First-principles data

| Crystal | Space group | Method | Volume [A^3/atom] |
|---|---|---|---|
| Sc5In2N7 | C2/m | MACE-MPA-0 (machine-learned potential) | 12 |